Calculated properties

CsNaHgTe2 (space group I-4m2) by r²SCAN -> enthalpy of formation -0.88 eV atom⁻¹
K3Te7 (space group C2/m) by r²SCAN -> enthalpy of formation -0.60 eV atom⁻¹